Calculated properties

With r2SCAN+rVV10, we obtain for initially clean amorphous Al2O3 after adsorption of 5.4 HCl/nm² (periodic surface cell, 1.11 nm² in area) (remark: a rebuilt layer, which a real surface needn't reach; from a provisional projection; one patch of a glass that a learned potential made) a mean ICOHP of the intact back bonds to O before the modification (lifted surface Al bonded to 2 Cl of the added atoms) of -6.82 eV and a mean ICOHP of the intact back bonds to O after the modification (lifted surface Al bonded to 2 Cl of the added atoms) of -5.17 eV.
With r2SCAN+rVV10, we obtain for an otherwise bare anatase TiO2(101) slab carrying 2.6 adsorbed HF per nm² (periodic surface cell, 1.16 nm² in area) (remark: from a provisional projection) a mean ICOHP of the intact back bonds to O before the modification (surface Ti bonded to 1 F of the added atoms) of -4.78 eV and a mean ICOHP of the intact back bonds to O after the modification (surface Ti bonded to 1 F of the added atoms) of -3.89 eV.
With r2SCAN+rVV10, we obtain for structurally rearranged fluorine-bearing amorphous SiO2 with 4.1 oxygen atoms per square nanometer each replaced by 2 F (periodic surface cell, 1.45 nm² in area) (remark: a rebuilt layer, which a real surface needn't reach; from a provisional projection; one patch of a glass that a learned potential made) a mean ICOHP of the intact back bonds to O before the modification (surface Si bonded to 1 F of the added atoms) of -8.98 eV and a mean ICOHP of the intact back bonds to O after the modification (surface Si bonded to 1 F of the added atoms) of -9.13 eV.
With r2SCAN+rVV10, we obtain for the pristine monoclinic HfO2(-111) slab after adding 0.8 HCl per nm² as adsorbate (periodic surface cell, 1.31 nm² in area) (remark: from a provisional projection) a mean ICOHP of the intact back bonds to O before the modification (surface Hf bonded to 1 Cl of the added atoms) of -4.89 eV and a mean ICOHP of the intact back bonds to O after the modification (surface Hf bonded to 1 Cl of the added atoms) of -4.28 eV.